crystal	space group	theory	result
ordered CdTe0.75S0.25	#25	r2SCAN+rVV10	highest phonon frequency ω_max 275 cm^-1; highest zone-center longitudinal optical phonon frequency 274 cm^-1; arithmetic mean of the phonon frequencies 117 cm^-1; Debye temperature θD from the average phonon frequency 225 K; largest gap in the vibrational density of states (VDOS) 62 cm^-1; zero-point energy correction 21.8 meV atom⁻¹
ScGaO3	C2/c	DFT (r2SCAN)	highest phonon frequency ω_max 778 cm^-1; highest zone-center longitudinal optical phonon frequency 775 cm^-1; arithmetic mean of the phonon frequencies 383 cm^-1; Debye temperature θD from the average phonon frequency 735 K; largest gap in the vibrational density of states (VDOS) 0 cm^-1; zero-point energy correction 71.2 meV atom⁻¹
CaLaCoNbO6	Pc	r2SCAN+U	highest phonon frequency ω_max 748 cm^-1; arithmetic mean of the phonon frequencies 317 cm^-1; Debye temperature θD from the average phonon frequency 607 K; largest gap in the vibrational density of states (VDOS) 85 cm^-1; zero-point energy correction 58.9 meV atom⁻¹; constant-volume specific heat (Cv, 298 K) 0.471 J/(g K)
Mg2Mn(PO4)2	#14	r2SCAN+U	highest phonon frequency ω_max 1183 cm^-1; highest zone-center longitudinal optical phonon frequency 1180 cm^-1; arithmetic mean of the phonon frequencies 484 cm^-1; Debye temperature θD from the average phonon frequency 928 K; largest gap in the vibrational density of states (VDOS) 309 cm^-1; zero-point energy correction 90.0 meV atom⁻¹
CdAs2O6	P-31m	DFT (r2SCAN)	highest phonon frequency ω_max 777 cm^-1; highest zone-center longitudinal optical phonon frequency 773 cm^-1; arithmetic mean of the phonon frequencies 428 cm^-1; Debye temperature θD from the average phonon frequency 820 K; largest gap in the vibrational density of states (VDOS) 18 cm^-1; zero-point energy correction 79.5 meV atom⁻¹
gadolinium zirconium oxide (Gd4Zr3O12)	#2	DFT (r2SCAN)	highest phonon frequency ω_max 716 cm^-1; highest zone-center longitudinal optical phonon frequency 714 cm^-1; arithmetic mean of the phonon frequencies 325 cm^-1; Debye temperature θD from the average phonon frequency 623 K; largest gap in the vibrational density of states (VDOS) 26 cm^-1; zero-point energy correction 60.4 meV atom⁻¹
LaMnSbO6	#149	r2SCAN+U	highest phonon frequency ω_max 711 cm^-1; highest zone-center longitudinal optical phonon frequency 697 cm^-1; arithmetic mean of the phonon frequencies 379 cm^-1; Debye temperature θD from the average phonon frequency 726 K; largest gap in the vibrational density of states (VDOS) 72 cm^-1; zero-point energy correction 70.4 meV atom⁻¹
Zr2Ni2InBi	I-42d	DFT (r2SCAN)	highest phonon frequency ω_max 244 cm^-1; highest zone-center longitudinal optical phonon frequency 244 cm^-1; arithmetic mean of the phonon frequencies 162 cm^-1; Debye temperature θD from the average phonon frequency 310 K; largest gap in the vibrational density of states (VDOS) 10 cm^-1; zero-point energy correction 30.1 meV atom⁻¹
ytterbium chloride (YbCl2)	#61	DFT (r2SCAN)	highest phonon frequency ω_max 249 cm^-1; arithmetic mean of the phonon frequencies 135 cm^-1; Debye temperature θD from the average phonon frequency 259 K; largest gap in the vibrational density of states (VDOS) 9 cm^-1; zero-point energy correction 25.1 meV atom⁻¹; constant-volume specific heat (Cv, 298 K) 0.294 J/(g K)
K4HgSb2	R-3m	r2SCAN+rVV10	highest phonon frequency ω_max 203 cm^-1; highest zone-center longitudinal optical phonon frequency 203 cm^-1; arithmetic mean of the phonon frequencies 87 cm^-1; Debye temperature θD from the average phonon frequency 168 K; largest gap in the vibrational density of states (VDOS) 32 cm^-1; zero-point energy correction 16.2 meV atom⁻¹
CaMo3(BO3)4	#5	r2SCAN+U	highest phonon frequency ω_max 1432 cm^-1; highest zone-center longitudinal optical phonon frequency 1432 cm^-1; arithmetic mean of the phonon frequencies 526 cm^-1; Debye temperature θD from the average phonon frequency 1009 K; largest gap in the vibrational density of states (VDOS) 189 cm^-1; zero-point energy correction 97.8 meV atom⁻¹
Ba2Y(CO3)2F3	Pbcn	DFT (r2SCAN)	highest phonon frequency ω_max 1588 cm^-1; highest zone-center longitudinal optical phonon frequency 1588 cm^-1; arithmetic mean of the phonon frequencies 442 cm^-1; Debye temperature θD from the average phonon frequency 848 K; largest gap in the vibrational density of states (VDOS) 315 cm^-1; zero-point energy correction 82.2 meV atom⁻¹
BaI2	P-62m	r2SCAN+rVV10	highest phonon frequency ω_max 130 cm^-1; highest zone-center longitudinal optical phonon frequency 130 cm^-1; arithmetic mean of the phonon frequencies 70 cm^-1; Debye temperature θD from the average phonon frequency 134 K; largest gap in the vibrational density of states (VDOS) 0 cm^-1; zero-point energy correction 13.0 meV atom⁻¹
scandium iridium oxide (Sc3IrO6)	#148	DFT (r2SCAN)	highest phonon frequency ω_max 698 cm^-1; highest zone-center longitudinal optical phonon frequency 698 cm^-1; arithmetic mean of the phonon frequencies 372 cm^-1; Debye temperature θD from the average phonon frequency 714 K; largest gap in the vibrational density of states (VDOS) 0 cm^-1; zero-point energy correction 69.2 meV atom⁻¹
ordered W0.5Mo0.5	#65	DFT (r2SCAN)	highest phonon frequency ω_max 270 cm^-1; arithmetic mean of the phonon frequencies 181 cm^-1; Debye temperature θD from the average phonon frequency 347 K; largest gap in the vibrational density of states (VDOS) 0 cm^-1; zero-point energy correction 33.6 meV atom⁻¹; constant-volume specific heat (Cv, 298 K) 0.167 J/(g K)
ordered Ba0.25Sr0.75F2	#221	DFT (r2SCAN)	highest phonon frequency ω_max 375 cm^-1; highest zone-center longitudinal optical phonon frequency 375 cm^-1; arithmetic mean of the phonon frequencies 206 cm^-1; Debye temperature θD from the average phonon frequency 395 K; largest gap in the vibrational density of states (VDOS) 12 cm^-1; zero-point energy correction 38.3 meV atom⁻¹
rubidium cadmium gold sulfide (RbCdAuS2)	#54	r2SCAN+rVV10	highest phonon frequency ω_max 350 cm^-1; arithmetic mean of the phonon frequencies 140 cm^-1; Debye temperature θD from the average phonon frequency 268 K; largest gap in the vibrational density of states (VDOS) 69 cm^-1; zero-point energy correction 26.0 meV atom⁻¹; constant-volume specific heat (Cv, 298 K) 0.257 J/(g K)
LiHF2	#166	DFT (r2SCAN)	highest phonon frequency ω_max 2314 cm^-1; highest zone-center longitudinal optical phonon frequency 2314 cm^-1; arithmetic mean of the phonon frequencies 556 cm^-1; Debye temperature θD from the average phonon frequency 1066 K; largest gap in the vibrational density of states (VDOS) 458 cm^-1; zero-point energy correction 103.4 meV atom⁻¹
ordered Ba0.75Sr0.25S	#65	r2SCAN+rVV10	highest phonon frequency ω_max 268 cm^-1; highest zone-center longitudinal optical phonon frequency 268 cm^-1; arithmetic mean of the phonon frequencies 139 cm^-1; Debye temperature θD from the average phonon frequency 267 K; largest gap in the vibrational density of states (VDOS) 0 cm^-1; zero-point energy correction 25.9 meV atom⁻¹
sodium titanium fluoride (NaTiF4)	#60	r2SCAN+U	highest phonon frequency ω_max 683 cm^-1; highest zone-center longitudinal optical phonon frequency 682 cm^-1; arithmetic mean of the phonon frequencies 273 cm^-1; Debye temperature θD from the average phonon frequency 524 K; largest gap in the vibrational density of states (VDOS) 21 cm^-1; zero-point energy correction 50.8 meV atom⁻¹
SrTcO3	Pnma	DFT (r2SCAN)	highest phonon frequency ω_max 781 cm^-1; arithmetic mean of the phonon frequencies 323 cm^-1; Debye temperature θD from the average phonon frequency 619 K; largest gap in the vibrational density of states (VDOS) 85 cm^-1; zero-point energy correction 60.0 meV atom⁻¹; constant-volume specific heat (Cv, 298 K) 0.427 J/(g K)
MnMoTeO6	#18	r2SCAN+U+rVV10	highest phonon frequency ω_max 978 cm^-1; highest zone-center longitudinal optical phonon frequency 976 cm^-1; arithmetic mean of the phonon frequencies 356 cm^-1; Debye temperature θD from the average phonon frequency 682 K; largest gap in the vibrational density of states (VDOS) 129 cm^-1; zero-point energy correction 66.1 meV atom⁻¹
intermetallic SmRhSn	#189	DFT (r2SCAN)	highest phonon frequency ω_max 193 cm^-1; arithmetic mean of the phonon frequencies 112 cm^-1; Debye temperature θD from the average phonon frequency 216 K; largest gap in the vibrational density of states (VDOS) 11 cm^-1; zero-point energy correction 20.9 meV atom⁻¹; constant-volume specific heat (Cv, 298 K) 0.196 J/(g K)
Y2NBr2Cl	C2/m	r2SCAN+rVV10	highest phonon frequency ω_max 598 cm^-1; arithmetic mean of the phonon frequencies 205 cm^-1; Debye temperature θD from the average phonon frequency 394 K; largest gap in the vibrational density of states (VDOS) 68 cm^-1; zero-point energy correction 38.2 meV atom⁻¹; constant-volume specific heat (Cv, 298 K) 0.348 J/(g K)